Simulation summary

formula; space group; theory; remark; result
SnMoO4; Cmmm; r²SCAN; -; cohesive energy 5.26 eV per atom
PtNiS2Br2; P-3m1, #164; r2SCAN+rVV10; the magnetic order is undecided; "maximum atomic magnetic moment μ_max 1.52 Bohr magnetons; spontaneous magnetization 0.06 T; energy of the lowest non-ferromagnetic order relative to the ferromagnetic state -3 meV per magnetic atom"
Pd3P2Se6S2; P-3m1; r2SCAN+rVV10; -; E_f -0.3 eV per atom
HgTi3O7; Cc; HSE; -; "computed smallest direct band-gap energy E_g,dir 3.63 eV; computed SOC-corrected band gap 3.47 eV; mass per unit volume 6.14 g/cm³; signed distance to the hull of all other phases (positive above) 100 meV/atom"